Simulation summary

compound & system & theory & remark & spin-up minus spin-down s-electron count in the atomic PAW sphere [electrons] & p contribution to the atom's net spin in its projector augmented-wave (PAW) sphere [electrons] & d-orbital spin population in the atom's PAW sphere [electrons] \\
\hline
low-density amorphous InGaZnO$_{4}$ (4.75 g/cm³) & Ga atom (neighbours O at 1.80, 1.86 and 1.88 Å; nearest metal Zn at 2.79 Å; 1.78 Å from the defect) with the most spin in its sphere at an O vacancy (charge +1; the missing O was bonded to 2 In and 1 Ga; nearest metals Ga at 1.8 Å, In at 2.3 Å, In at 2.6 Å, Zn at 2.7 Å and Ga at 3.1 Å) & HSE06 on r2SCAN geometries & a learned potential made the glass; this form is never the stable one in HSE06 & 0.094 & 0.100 & 0.009 \\